At the CHGNet 0.3.0 (machine-learned potential) level, Hf3VO8 (C2/m) (+3% uniaxial strain along [010]) shows an elastic strain energy of 8.026 meV/atom and a uniaxial stress σ (positive in tension) of 6.944 GPa. According to PBEsol, ZrSi3O8 (Fmm2, orthorhombic) (+1.5% (100) biaxial strain) has an elastic strain energy of 3.498 meV/atom and an average in-plane stress (tensile positive) of 1.965 GPa.